Calculated properties

ZrHfO4 (Pc, No. 7), Sb dopant on a Hf site (Sb(Hf)), spin magnetic moments of 0 and 1 μB in charge states -3 and -4, respectively, metastable in charge state -4 | r2SCAN (remark: one charge is never the lowest (negative U); the same atoms are lower as another defect; one charge would lose its carrier to a band; from an extrapolated curve; such barriers missed their lab check, and real ones can be far lower) | Marcus barrier for electron capture in charge state -3: 0.47 eV
gaseous HfEt, name: ethylhafnium | binary-encounter-Bethe (BEB) theory on G0W0 levels//ωB97X-D3(BJ) (remark: not checked against measurements) | σ_max (total electron-impact ionization): 13.7 Å² | energy of the electron-impact ionisation cross-section maximum: 56 eV
gas-phase formation of RuHCl3 and SiHCl3 from RuCl4 and SiH2Cl2 via ligand exchange | CCSD(T)//ωB97X-D3(BJ) (remark: not checked against measurements; a ground state's spin is unsure) | reaction enthalpy ΔH_r (298 K): -84.0 kJ mol⁻¹
amorphous Al2O3 with a surface fluorine density of 7.2 nm⁻², surface O atom (bonded to Al, and to C of the adsorbate; 2.0 Å below the adsorbate-free surface's top heavy atom) beside reacted CF2 (split into CF (on Al and O) and F (on Al)), adsorbed at a surface density of 0.90 × 10¹⁴ per cm² | r2SCAN on r2SCAN+rVV10 geometries (remark: one small patch, and a learned potential made the glass; the surface is metastable, as it has a lower form; other products may be lower) | Bader effective charge of oxygen in the ground state: -1.35 e | Bader charge on O in the core-hole state, including the charge of the hole: -0.78 e
β-Si3N4(0001) with 6.0 Si-H and 6.0 NH per nm², etch step (*N)2(*NH)SiH + HF(g) + H2O(g) → (*N)(*NH)SiHF + *NH + H2O(g) (HF breaking the Si-N back bond (to *N), with H2O as the proton's relay), 1.50 nm² cell | r2SCAN+rVV10 | length of the newly formed Si–F bond in the product: 1.61 Å | length of the newly formed N–H bond in the product: 1.01 Å
bond cleavage in SiCl4* yielding SiCl3* and Cl* on the Co/Si-terminated (100) facet of CoSi decorated with Si adatoms at 13.7 nm⁻², surface cell area 1.17 nm² | RPBE//rev-vdW-DF2 (remark: the saddle is mainly another motion than the bond's breaking; it binds differently on the clean surface) | difference in gas-referenced transition-state energy between the covered and clean surfaces (covered − clean): 0.08 eV
Zn4SeS3 (P-43m, No. 215), Sn dopant on a S site (Sn(S)), chemically ordered alloy | DD-RSH-CAM (remark: a further charge may be stable) | highest stable charge q: 4 e | lowest charge state that is stable: -2 e
amorphous In-Ga-Zn oxide (In:Ga:Zn = 2:1:3), O atom (bonded to 1 In and 3 Zn; 2.81 Å from the defect) at interstitial H (charge +1; as a hydroxyl; nearest metals In at 2.4 Å, Zn at 2.4 Å, Zn at 2.5 Å, Zn at 2.6 Å and Zn at 2.7 Å) | HSE06 on r2SCAN geometries (remark: such values missed their lab check; a learned potential made the glass) | electric quadrupole coupling constant C_Q of the O-17 nucleus: 3.25 MHz
decomposition of adsorbed CoH(PF3)4 to adsorbed Co(PF3)4 and adsorbed H on silicon-terminated CoSi2(111) with 6.1 preadsorbed silicon atoms per square nanometer, surface cell area 1.49 nm² | RPBE//rev-vdW-DF2 (remark: the barrier may be too low, as DFT didn't follow the whole path; the reactant is unbound in this method, so this means little) | E_a from the adsorbed reactant: 0.55 eV
parallel bilayer of GaSe-type AlSe on PtSe2 in AbC CaaC stacking, sites labeled bottom to top, uppercase for anions and lowercase for cations, strained to the same lattice parameter | HSE06-D3(BJ) on r2SCAN+rVV10 geometries (remark: not checked against measurements) | dipole potential step (upper vacuum relative to lower vacuum): 63.5 mV
aqueous cleavage of the Sn-O bond of Sn(OH)3-OIn(OH)2(H2O) (a cluster model of an oxide of In, Ga, Zn or Sn, such as IGZO or ITO) by HF with H3O⁺, with 3 extra waters treated explicitly, 1 mol L⁻¹ preassembled etchant, metal first coordinates the incoming group | ωB97M-V/C-PCM//B3LYP-D4 (remark: this method missed its lab check; the metal has fewer neighbors than in many solids, so may react far more easily than its film; the metal may hold too few waters; ωB97M-V's barriers on metals are below measured ones; forms with a further bridge, which can be much lower, were left out) | ΔG‡(25 °C, largest rise from reactants or any earlier minimum): 52.9 kJ mol⁻¹ | common logarithm of the transition-state theory (TST) rate per bond per second with 1 molar pre-associated etchant at 25 °C: 3.5
Si vacancy defect near the (111) Si/SiO2 interface, 4.7 Å into the Si from interface 2, Si coordination 4 | HSE06 (remark: one site in one model; this method missed its lab check) | isotropic Si-29 hyperfine coupling constant of the atom with the largest spin density, charge state +1: -196.4 MHz
C on Si's site near the interface of pseudomorphic Si0.75Ge0.25 on Si(001), 2.0 Å into the Si from interface 1, Si coordination 4 | HSE06 (remark: one site in one model) | M_tot (spin) for charge state 0: 0.00 Bohr magnetons | C–Si bond length, the shortest bond of the C atom, in charge state 0: 2.002 Å | intrinsic atomic orbital charge, C atom, q = 0: -0.82 e
TiAl (P4/mmm), free-standing 1.83 nm thick (110) film, indices of the four-atom cell, 13 atomic layers, both faces Al-terminated, 300 K, current along [001] | RPBE on rescaled r2SCAN geometries (remark: not checked against measurements; functionals differ widely on its moments) | ballistic conductance per unit width for a Fermi level shift of -0.2 eV: 14.3 G₀/nm | ballistic conductance per unit width for a Fermi level shift of -0.1 eV: 14.2 G₀/nm | ballistic conductance per unit width for a Fermi level shift of +0.1 eV: 14.6 G₀/nm | ballistic conductance per unit width for a Fermi level shift of +0.2 eV: 15.4 G₀/nm
4H-SiC (P63mc, No. 186), Si–Ti complex (Si(C)–Ti(Si)), 4H polytype, q = -1, S = 1/2, kk configuration on C and Si sites, near-Cs symmetry | r2SCAN on HSE06 geometries (remark: a mean over unlike nuclei or directions) | N↑ − N↓ summed over all C atoms: 0.18 electrons | N↑ − N↓ summed over all Si atoms: 0.26 electrons | N↑ − N↓ summed over all Ti atoms: 0.56 electrons
zircon-type ZrSiO4, vacancy–vacancy complex (V(O)–V(O)), charge +1, spin 1/2, about C2v symmetry, nucleus: Zr with 6 O at 2.11 to 2.23 Å, 2.95 Å from the atom with the most spin | r2SCAN on HSE06 geometries | Voronoi atomic spin population ρ: 0.142 electrons
Hf0.5Zr0.5O2 in the monoclinic P21/c phase, epitaxially strained to the (011) plane of the polar phase at +3% biaxial strain, in its own lowest-energy orientation, single Hf16Zr16O64 SQS | PBEsol (remark: not checked against measurements) | energy above the polar Pca2_1 film: -26.4 meV per formula unit
a-In-Ga-O (cation ratio In:Ga = 1:2), Ga atom (neighbours O at 1.84, 1.94, 1.95 and 2.01 Å; H at 1.64 Å; nearest metal Ga at 3.06 Å; 1.64 Å from the defect) at an O vacancy holding one H (charge +1; as H on metal; the missing O was bonded to 1 In and 2 Ga; nearest metals Ga at 1.9 Å, In at 2.2 Å, Ga at 2.3 Å, Ga at 3.1 Å and Ga at 3.7 Å) | LAK on r2SCAN geometries (remark: such values missed their lab check; a learned potential made the glass; the sign means little, as η is near 1) | C_Q (e²qQ/h) of ⁷¹Ga: -6.2 MHz | electric field gradient asymmetry parameter: 0.96
amorphous Ta60Al15N25 (a-Ta60Al15N25), melt-and-quench structure, atoms held fixed | r2SCAN + Kubo-Greenwood on PBEsol geometries (remark: this method missed its lab check on glasses; a learned potential made the glass) | residual electrical resistivity ρ_res: 216 micro-ohm cm
Si2N2O, recoiling O atom, sinoite structure, axes c < b < a, bonded to 2 Si, 200-atom cell at 0 K, kicked about 3° off [100], 18° from pointing at a bonded neighbour, on a line that passes 0.5 Å from the Si atom 1.6 Å ahead, one trajectory after a recoil of 35.7 eV | r2SCAN (remark: not checked against measurements) | highest potential energy of any trajectory frame, referenced to the ideal crystal: 28.16 eV
gaseous Y(NMe2)3, name: tris(dimethylamido)yttrium | r2SCAN-D4//ωB97X-D3(BJ) (remark: not checked against measurements) | vertical ionization energy: 6.48 eV | adiabatic ionization energy: 6.51 eV | electron affinity (vertical): 0.30 eV | AEA: 0.57 eV | vertical detachment energy of the anion: 0.69 eV
gas-phase dissociative ionization e⁻ + Ti(MeCp)H3 → TiH3 + MeCp⁺ + 2 e⁻ | B2GP-PLYP-D3(BJ)//ωB97X-D3(BJ) (remark: not checked against measurements; a ground state's spin is unsure) | thermochemical threshold E_th(0 K): 12.05 eV
La2Si2O7 (amorphous), one N2 molecule, lowest-energy site in one cell, centered 2.28 Å from the nearest atom of the pristine glass, shortest contact N–O 2.63 Å | r2SCAN on r2SCAN+rVV10 geometries (remark: not checked against measurements; a learned potential made the glass; bonds of the glass change) | solution energy E_sol (gas-phase reference, negative = bound): 0.61 eV
hydroxylated monoclinic HfO2(001), with 7.6 bridging OH per nm², reaction O-H* + O-InMe2* → (O)2InMe* + CH4 (later ligand exchange; following O-H* + InMe3 → O-InMe2* + CH4; the grafted In is bonded to two O of the surface), 1.06 nm² supercell | r2SCAN+rVV10 | slab HOMO energy vs. vacuum before reaction: -6.11 eV | lowest unoccupied eigenvalue of the slab prior to the step (E_vac = 0): -2.23 eV | outward dipole moment of the cell at the transition state relative to the unreacted surface: 0.22 e Å
amorphous HfSiO4, reaction Si-O + CH3OH → Si-OCH3 + H-O of one molecule with one Si-O bond, at one 1.62 Å bond picked for a low transition state, with the attacked Si bonded to 4 O, and the leaving O to 1 Si and 2 Hf at angles of 93° and 171° to the bond | transition-state theory on r2SCAN+rVV10 (remark: not checked against measurements; a learned potential made the glass; other bonds change too; may be several orders of magnitude too high; the search is unsure in glasses with a metal; the highest of 2 saddles; the attacked bond doesn't fully break; a higher saddle may lie on the way; no tunnelling or back reaction) | base-10 logarithm of the per-bond reaction rate in s⁻¹ under equilibrium with the gas phase (p = 1 bar, T = 25 °C): -7.9
α-cristobalite SiO2(101) with 4.9 single silanols per nm², reaction O-H* + BCl3 + H2O → O-BCl2* + HCl + H2O (first ligand exchange), 1.63 nm² cell | transition-state theory on r2SCAN+rVV10 (remark: this method missed its lab check on barriers; the products lie above the transition state) | log₁₀(k / s⁻¹), barrier crossed from an intermediate, 100 °C: 7.7 | log₁₀(k / s⁻¹), barrier crossed from an intermediate, 200 °C: 9.0 | log₁₀(k / s⁻¹), barrier crossed from an intermediate, 300 °C: 9.9 | log₁₀(k / s⁻¹), barrier crossed from an intermediate, 400 °C: 10.6
amorphous In-Ga-Zn oxide (In:Ga:Zn = 1:2:1), In atom (bonded to 5 O at 2.06 to 2.24 Å), defect-free, quenched sample 5 | r2SCAN with semicore states (remark: such values missed their lab check, which had only other elements; a learned potential made the glass) | C_Q (e²qQ/h) of ¹¹⁵In: -273 MHz
a-InGaZnO (In:Ga:Zn = 3:2:1), O atom (bonded to 1 In and 2 Ga; to 2 In and 2 Ga without the defect; 3.05 Å from the defect) at interstitial H (charge +1; as a hydroxyl; nearest metals Ga at 2.4 Å, Zn at 2.5 Å, Ga at 2.8 Å, Zn at 2.9 Å and Ga at 3.1 Å) | r2SCAN (remark: not checked against measurements; a learned potential made the glass; without the cell's charged background, about 0.2 eV higher per unit of positive charge; with the core hole its sign may differ) | O 1s binding energy shift in the initial-state approximation, relative to the O mean in the pristine film: 0.86 eV | O 1s binding energy shift without final-state effects, relative to the same atom in the absence of the defect: -0.49 eV
zinc-blende ZnS, Zn-site vacancy (V(Zn)), μ_tot(q = +1) = 1 μB, μ_tot(q = 0) = 0 μB | HISS (remark: the carrier changes its orbital on the way; from an extrapolated curve; such barriers missed their lab check, and real ones can be far lower) | classical barrier to hole trapping by the defect in charge state 0, from configuration-coordinate curves: 0.00 eV
clean Ir(111) surface, band of the C-C stretch of CH bonded to two C and Ru (mixed with the C-C stretch of CH2 bonded to two C; bend of CH bonded to two C and Ru; the higher in wavenumber of 2 such; 2 modes per cell) at the reacting site after the step Ru(EtCp)2 → C14H17Ru* + H* (Ru(EtCp)2 dissociates at a C-H bond of an ethyl's CH3), cell area 1.0 nm² | PBEsol (remark: such values missed their lab check in r2SCAN+rVV10; the product may have lower forms) | intensity-weighted band center in the harmonic approximation: 1465 1/cm
gas-phase dissociative electron attachment e⁻ + SbCl3(OMe2) → SbCl2(OMe2)⁻ (as loosely held pieces) + Cl | B2GP-PLYP-D3(BJ)//ωB97X-D3(BJ) (remark: not checked against measurements; a ground state's spin is unsure) | thermochemical threshold E_th(0 K): 1.62 eV
polar orthorhombic ZrO2 (space group 29) with cation-site Er at 6.25% and compensating O vacancies on 1.56% of the O sublattice, film orientation (001), biaxial strain -2%, one Zr30Er2O63 SQS, switching path: uniform, via tetragonal | PBEsol (remark: not checked against measurements) | energy barrier to polarisation reversal, ΔE_b: 29.5 meV per formula unit | energy offset of the reversed-polarization state from the starting state, without dopant migration: 13.5 meV per formula unit | spontaneous polarization P_s (half the switched charge along c): 54.4 μC/cm2